DFT results

Task: estimate the PBEsol result for TlInZn2Bi2 (space group Cm).
Answer: avg. NN distance at the Zn site (12 neighbors) 3.350 angstrom

Task: estimate the PBEsol result for ZnPd5 (space group C2/m).
Answer: avg. NN distance at the Zn site (12 neighbors) 2.724 angstrom

Task: estimate the r²SCAN result for Zn3Au4Mn2 (space group C2/m).
Answer: avg. NN distance at the Zn site (12 neighbors) 2.828 angstrom